Simulation summary

DFT-PBEsol gives AgIn (P-3m1) a cell volume per atom of 20.5 Å^3/atom.
Experiment gives LaCu5 (P6/mmm) a formation enthalpy of -75.7 kJ/mol, or -0.131 eV/atom (298 K). AM05 predicts that CaCu5-type LaCu5 (P6/mmm) has a ΔEf of -0.11 eV/atom.
DFT-PBEsol predicts that rock-salt lanthanum antimonide (remark: doubtful) has an intrinsic resistivity at 300 K of 37.5 uOhm cm.
Experimentally, unstrained LaAlO3 (perovskite, R-3c) has a band gap of 5.6 eV. PBE0@PBE predicts that rhombohedral LaAlO3 (R-3c) (+0.5% biaxial strain in the (0001) plane) has a calculated lowest direct band-gap energy E_dir of 6.718 eV.